Calculated properties

Task: estimate the strained cells' stresses (r2SCAN) result for zinc blende CdS (F-43m, No. 216).
Answer: longitudinal modulus M passed to AMSET 83 GPa

Q: What does strained cells' stresses (r2SCAN) give for pyroxene-type BiGaO₃?
A: The longitudinal modulus M passed to AMSET is 152 GPa.

Task: estimate the strained cells' stresses (r2SCAN) result for Li₂SrSiO₄ (P3₁21, No. 152).
Answer: longitudinal modulus M passed to AMSET 180 GPa

Q: What does r2SCAN give for CuGa₃P₂Se₂ (P-4m2, No. 115) (temperature: 600, carriers: holes, doping: 19)?
A: The longitudinal modulus M passed to AMSET is 137 GPa.

Task: estimate the strained cells' stresses (r2SCAN) result for hexagonal Li₂O₂ (P6₃/mmc, No. 194).
Answer: longitudinal modulus M passed to AMSET 158 GPa

Task: estimate the strained cells' stresses (r2SCAN) result for ordered Mg₀.₅Cd₀.₅Se (Pna2₁, No. 33) (temperature: 900, bands: hse06, carriers: electrons, doping: 19).
Answer: longitudinal modulus M passed to AMSET 72 GPa

Task: estimate the strained cells' stresses (r2SCAN+rVV10) result for SrSn₃Te₄ (R-3m, No. 166) (temperature: 600, bands: hse06, carriers: holes, doping: 19).
Answer: longitudinal modulus M passed to AMSET 80 GPa

Q: What does strained cells' stresses (r2SCAN) give for Au₄SiO₄ (P4₂/n, No. 86)?
A: The longitudinal modulus M passed to AMSET is 111 GPa.

Q: What does strained cells' stresses (r2SCAN+rVV10) give for half-Heusler ThNiSn?
A: The longitudinal modulus M passed to AMSET is 181 GPa.

Task: estimate the strained cells' stresses (r2SCAN) result for Na₂ZnPtO₄ (P2/c, No. 13) (temperature: 600, bands: hse06, carriers: holes, doping: 19).
Answer: longitudinal modulus M passed to AMSET 206 GPa

Q: What does strained cells' stresses (r2SCAN) give for Cu₂ZnSiTeSe₃ (Cm, No. 8)?
A: The longitudinal modulus M passed to AMSET is 107 GPa.

Task: estimate the strained cells' stresses (r2SCAN+rVV10) result for ordered Mg₀.₂₅Cd₀.₅Zn₀.₂₅Te (I-4, No. 82).
Answer: longitudinal modulus M passed to AMSET 64 GPa

Task: estimate the strained cells' stresses (r2SCAN+rVV10) result for ordered ZnTe₀.₅Se₀.₅ (P-4m2, No. 115).
Answer: longitudinal modulus M passed to AMSET 95 GPa

Task: estimate the strained cells' stresses (r2SCAN+rVV10) result for ZnBeTe₂ (P-4m2, No. 115) (temperature: 900, carriers: electrons, doping: 19).
Answer: longitudinal modulus M passed to AMSET 99 GPa

Task: estimate the strained cells' stresses (r2SCAN) result for LiGaS2 (Pna21).
Answer: longitudinal modulus M passed to AMSET 80 GPa

Q: What does strained cells' stresses (r2SCAN) give for Ag₂GeS₃ (Cmc2₁, No. 36)?
A: The longitudinal modulus M passed to AMSET is 76 GPa.